Calculations on a single Ni atom adsorbed on the pristine β-Si3N4(0001) surface with r²SCAN+rVV10 (remark: functionals disagree on its spin; the surface is metastable, as it has a lower form) yield a distance to the nearest N atom (at the easiest hop's saddle) of 1.93 Å, a height above the clean surface's outermost atom (at the easiest hop's saddle) of 0.38 Å, a Bader charge (at the easiest hop's saddle) of 0.67 e and a magnitude of its Hirshfeld spin moment (at the easiest hop's saddle) of 1.00 μB.